First-principles data

Q: What does DFT-r2SCAN give for Pb4Si4Ge5C3 (Imm2) (remark: doubtful: the cell and its end members may not have kept one structure)?
A: The energy of mixing from PbSiGe2 and PbSiC2 in the Amm2 structure is 119.7 meV/atom.